Simulation summary

Ag at the [$\bar{1}$11] Σ13 (431) symmetric tilt grain boundary in bcc Mo, one solute atom per 1.01 nm² by GGA-PBEsol (remark: the same calculation in r2SCAN missed its lab check) -> segregation energy at the preferred site with respect to the substitutional position in bulk Mo (negative = exothermic) -0.68 eV
interfacial S in Mo(110)/bcc Ta(110) matched in a coincidence cell, one solute atom per 0.63 nm², matched at 9:8 surface cells, rotated by 19.5°, Ta strained by 1.1% and 1.1% by GGA-PBEsol (remark: not checked against measurements; an idealized interface, with no sites tried inside the Ta; an atom of the conductor has entered the other material) -> segregation energy at the preferred site with respect to the substitutional position in bulk Mo (negative = exothermic) -2.08 eV
Ti at the Mo(110)/α-quartz SiO$_2$(0001) coincidence interface with O-terminated SiO$_2$, substituting for Mo 0.8 Å from the interface plane, one solute atom per 1.19 nm², matched at 17:6 surface cells, rotated by 4.7°, SiO2 strained by -0.9% and -4.3% by r²SCAN (remark: not checked against measurements; an idealized interface, with no sites tried inside the SiO2; the partner has distorted) -> solute binding energy relative to a substitutional site in bulk Mo, negative if bound -0.87 eV
P at the coincidence-site interface joining Mo(001) to TiN(001), substituting for Mo 1.8 Å from the interface plane, one solute atom per 0.79 nm², matched at 8:9 surface cells, rotated by 45°, TiN strained by -0.7% and -0.7% by r²SCAN (remark: not checked against measurements; an idealized interface, with no sites tried inside the TiN) -> solute binding energy relative to a substitutional site in bulk Mo, negative if bound -2.61 eV